Computed values

DD-RSH-CAM predicts that a substitutional Y impurity at the Si site (Y_Si) in α-N₄Si₃ (Wyckoff position 6c, coordinated by 4 N at an average distance of 1.74 Å) has a distance from the Y atom to its nearest neighbour, N (charge 0) of 2.18 Å, a displacement of the Y atom from the lattice site (charge 0) of 1.95 Å, a distance from the Y atom to its nearest neighbour, N (charge -1) of 2.08 Å and a displacement of the Y atom from the lattice site (charge -1) of 0.18 Å.